Formula, Space group, Case, Method, Computed band-gap energy [eV], measured
InGa3P3Sb, P3m1, +0.8% biaxial strain in the (11-20) plane, GGA-PBEsol, 0.00, -
In4Ga2P3As3, P3m1, 3 GPa, GW (G0W0 from HSE06), 1.21, -
CdMg4O5, I-4m2, -, GGA-PBEsol, 1.81, -
SrAuCuGe2, I-4m2, -, GGA-PBEsol, 0.00, -
SrZn2GaSi, I4mm, +0.8% uniaxial strain along [100], r²SCAN, 0.00, -
Cu2ZnSiS4, Pmn21, 2.5 GPa, HSE, 2.83, "Cu2ZnSiS4 (wurtz-stannite, Pmn21) at ambient pressure: band gap 3.1 eV (indirect, E parallel to c, extrapolated to 0 K)"
TiSnPtS6, R3, (0001) in-plane biaxial strain of -1.2%, HSE06+D3(BJ), 1.39, -
BaY2S2Se2, Cccm, -, HSE, 3.06, -
Sn2SeS3, R-3m, "(0001) in-plane biaxial strain of +2.4%, no out-of-plane cell relaxation", DD-r2SCANH, 1.87, -
HfTi2, P-6m2, -, GGA-PBEsol, 0.00, -
Be4Se3S, Amm2, -, r²SCAN, 3.20, -
orthorhombic BaSi2, Pnma, "ε_[010] = -3%, uniaxial", HSE, 1.37, "unstrained BaSi2 (orthorhombic, BaSi2 type, Pnma): band gap 1.3 eV (300 K, indirect; one of two listed values)"